Calculated properties

EuGdMg2 intermetallic (No. 123) by r²SCAN → resistivity–mean free path product along the worst axis 33.5 ×10⁻¹⁶ Ω m²
ScVP (scandium vanadium phosphide) (No. 129) by r²SCAN → resistivity–mean free path product along the worst axis 26.8 ×10⁻¹⁶ Ω m²
La4P2Te (No. 166) by r2SCAN+rVV10 → resistivity–mean free path product along the worst axis 67.0 ×10⁻¹⁶ Ω m², degree of spin polarization of the current -35 %
Pd5Au4In intermetallic (No. 123) by r²SCAN → resistivity–mean free path product along the worst axis 20.1 ×10⁻¹⁶ Ω m²
Mn2C (manganese carbide) (No. 58) by r²SCAN → resistivity–mean free path product along the worst axis 12.0 ×10⁻¹⁶ Ω m², degree of spin polarization of the current 14 %
Ba2AgIn intermetallic (No. 123) by r²SCAN → resistivity–mean free path product along the worst axis 26.3 ×10⁻¹⁶ Ω m²
BaYAu2Sb2 (barium yttrium gold antimonide) (No. 164) by r2SCAN+rVV10 → resistivity–mean free path product along the worst axis 159 ×10⁻¹⁶ Ω m²
Pt8Ge2B (No. 12) by r²SCAN → resistivity–mean free path product along the worst axis 25.0 ×10⁻¹⁶ Ω m²
Ti3Ag2 (I4/mmm) by r²SCAN → resistivity–mean free path product along the worst axis 30.7 ×10⁻¹⁶ Ω m², degree of spin polarization of the current -14 %
BaRh2AsP (No. 63) by r²SCAN → resistivity–mean free path product along the worst axis 29.1 ×10⁻¹⁶ Ω m²
LaNi4B (lanthanum nickel boride) (No. 191) by r²SCAN → resistivity–mean free path product along the worst axis 32.4 ×10⁻¹⁶ Ω m²
Y3Mg4 intermetallic (No. 139) by r²SCAN → resistivity–mean free path product along the worst axis 24.6 ×10⁻¹⁶ Ω m², degree of spin polarization of the current -6 %
HfNb2Mo2 (Cmcm) by r²SCAN → resistivity–mean free path product along the worst axis 11.0 ×10⁻¹⁶ Ω m²
CaY2Sc intermetallic (No. 123) by r²SCAN → resistivity–mean free path product along the worst axis 68.4 ×10⁻¹⁶ Ω m²
Sc3Zn4Ga4 intermetallic (No. 71) by r²SCAN → resistivity–mean free path product along the worst axis 22.0 ×10⁻¹⁶ Ω m²
BaLaAg5Al5 intermetallic (No. 47) by r²SCAN → resistivity–mean free path product along the worst axis 17.5 ×10⁻¹⁶ Ω m²
La6Rh2IrN (lanthanum rhodium iridium nitride) (No. 146) by r²SCAN → resistivity–mean free path product along the worst axis 229 ×10⁻¹⁶ Ω m²
SrPd2SnAs (strontium palladium tin arsenide) (No. 129) by r²SCAN → resistivity–mean free path product along the worst axis 42.4 ×10⁻¹⁶ Ω m²
La3RhSn intermetallic (No. 62) by r²SCAN → resistivity–mean free path product along the worst axis 96.4 ×10⁻¹⁶ Ω m²
LiY6Al5 intermetallic (No. 65) by r²SCAN → resistivity–mean free path product along the worst axis 34.2 ×10⁻¹⁶ Ω m²
Mn2NiZnN (manganese nickel zinc nitride) (No. 123) by r²SCAN → resistivity–mean free path product along the worst axis 28.8 ×10⁻¹⁶ Ω m²
Ba8InGa2 intermetallic (No. 12) by r²SCAN → resistivity–mean free path product along the worst axis 115 ×10⁻¹⁶ Ω m², degree of spin polarization of the current 94 %
Y4CuSe3 (I4/mmm) by r²SCAN → resistivity–mean free path product along the worst axis 30.8 ×10⁻¹⁶ Ω m²
Zr2TiNiPd3As4 (Pm) by r²SCAN → resistivity–mean free path product along the worst axis 137 ×10⁻¹⁶ Ω m²